Simulation summary

- Mg₂PuOsO₈ in #65: r²SCAN shifted to the HSE06 gap refractive index n along [100] at λ = 589 nm 2.94, index of refraction along b at a wavelength of 589 nm 2.38, refractive index nc at 589 nm 3.28
- Ti₃SeBr₇ in #143: r²SCAN+U+rVV10 in-plane (ab) hole effective mass 5.8 m_e, hole effective mass along c 9.2 m_e